First-principles data

formula, symmetry, functional, bulk modulus K [GPa]
CaBi(PO4)Cl2, P-1, r²SCAN+rVV10, 55
Ti2NbMo, "Imm2, orthorhombic", r2SCAN, 150
ZrTiVMn2Ni, "Cm, monoclinic", r2SCAN, 109
ZrMnAs2, "P-3m1, trigonal", r2SCAN, 76
Rb7Mg3Os2Ta2O12F9, "P4/nmm, tetragonal", r2SCAN, 124
Ba2V2O5, P4/mmm, r2SCAN, 127
Sr8V8O23, "I4/mmm, tetragonal", r2SCAN, 172
CdSn5Sb2, "I-42m, tetragonal", r²SCAN+rVV10, 42